formula; system; method; remark; core-level Cl 2p3/2 binding energy (from the vacuum level of the adsorbate-free surface, calibrated to one measured line) [eV]
clean (110) surface of InP; "Cl atom (in ClMoO2; bonded to Mo) of the adsorbed product of the step MoO2Cl2 → MoO2Cl* + Cl*, coverage 0.68 per nm²"; PBEsol ΔSCF on r2SCAN+rVV10 geometries; "its lab check passed, but had no case like this; the product may have lower forms; less sure, as electrons probably drifted into a level that the hole pulls down"; 204.27